Simulation summary

r²SCAN predicts that an O atom (bonded to 1 In, 1 Ga and 2 Zn; 2.64 Å from the defect) at an O vacancy holding two H (charge +2; as one H on metal and a hydroxyl; the missing O was bonded to 2 In and 1 Zn; nearest metals In at 2.1 Å, In at 2.1 Å, Zn at 2.6 Å, Zn at 3.6 Å and Zn at 3.6 Å) in amorphous InGaZnO4 of low density (5.53 g/cm³) (remark: such values missed their lab check; a learned potential made the glass) has a ¹⁷O quadrupole coupling C_Q (eQV_zz/h) of 2.47 MHz and a quadrupolar asymmetry of 0.51.

r2SCAN+rVV10 gives the reaction O-H* + SiMe3(NMe2) → O-SiMe3* + HNMe2 (SiMe3(NMe2) = (dimethylamino)trimethylsilane) on dried amorphous SiO2, with strained, exposed Si and 1.4 free OH per nm² (1.45 nm² cell) (remark: one patch of a glass that a learned potential made; the slab has a lower form) a d_TS(H–N) of the bond formed in the reaction of 1.03 Å, a d_TS(Si–O) of the bond formed in the reaction of 2.29 Å, an O–H separation at the saddle point for the bond that breaks of 1.87 Å and a TS imaginary frequency (lower bound) of 81 cm⁻¹.